Simulation summary

Crystal, Symmetry, Case, Functional, Remark, Result
ZnLa₂BaSe₅, "I4/mcm, No. 140", -, r2SCAN+rVV10, -, mean surface energy of the equilibrium shape 0.69 J/m²; share of the equilibrium shape on its main form of face 38 %; flatness of the equilibrium shape 1.11; elongation of the equilibrium shape 1; sphericity of the equilibrium shape 0.96; formation energy of a 5 nm particle -1.890 eV per atom
SnCu₂Cs₂S₄, "Fddd, No. 70", -, r2SCAN+rVV10, -, magnetic moment 0.00 μB/atom
InCl, "Cmcm, No. 63", (111) surface plane, r2SCAN+rVV10, -, surface energy 0.20 J/m2
Cu₃Te₂Se, "P3̄m1, No. 164", no spin, DFT (r2SCAN), -, formation energy -0.12 eV/atom
AlNi₄Mg₁₂Ca₂LiO₂₀, "C2/m, No. 12", -, "r2SCAN+U+rVV10, without spin-orbit coupling, at 300 K", -, density-of-states mass of the electrons 4.26 mₑ; density-of-states mass of the holes 5.25 mₑ
B11C3N10, P-6m2, -, DFT (r2SCAN), -, volume 9.5 Å³/atom
SnGaTa, "P4/nmm, No. 129", (112) surface plane, DFT (r2SCAN), -, surface energy 0.71 J/m2
SbB3N3Cl3, P21, -, hybrid DFT (HSE06), -, calculated least direct gap 3.48 eV; calculated band gap with spin-orbit coupling 3.33 eV
Co₂Hg₂O₇, "Fd3̄m, No. 227", -, DFT (r2SCAN), -, volume 10.7 Å³/atom
Ni6TiO8, Cmcm, (100) surface, DFT (r2SCAN), -, surface energy 1.66 J/m2
InBeSiN₃, "Cc, No. 9", -, DFT (r2SCAN), -, magnetic moment 0.00 μB/atom
NiIn6Hf(BO3)8, R-3, -, DFT (r2SCAN), the magnetic order is undecided, largest atomic moment 1.71 μB; magnetisation 0.06 T; lead of parallel spins over the best other order 0.0 meV per magnetic atom
AlBeKTe₃, "C2/c, No. 15", -, hybrid DFT (HSE06), -, calculated band gap 2.89 eV
palmierite-type Nb₂Ba₃O₈, -, -, DFT (r2SCAN), without LO-TO splitting, highest zone-center phonon 856 cm-1
La11Al12O35, Amm2, (011) surface, DFT (r2SCAN), -, surface energy 1.37 J/m2
Sr2MnGe3(PO4)6, P1, -, r2SCANh, the magnetic order is undecided, largest atomic moment 4.23 μB; magnetisation 0.14 T; lead of parallel spins over the best other order 0.0 meV per magnetic atom